Computed values

According to optB88-vdW, a substitutional Ga impurity at the Sn site (next to 8 In and 4 Sn) in Sn5In4 (space group I4/mmm, No. 139) (1 out of 15) (remark: doubtful: it includes the strain energy of another functional's geometry) has a substitution energy of 0.16 eV. According to SevenNet-l3i5 (machine-learned potential), Ga substituting for Sn (site 2 of 3) in Ca2AgZn3Sn4 (space group C222) (1 in 12) has a substitution energy of -0.20 eV.